First-principles data

Crystal; Space group; Functional; Mean density of states in a window of roughly ±0.2 eV centred on E_F [states/eV per atom]
A15 Nb3Al; Pm-3n; LDA; 1.602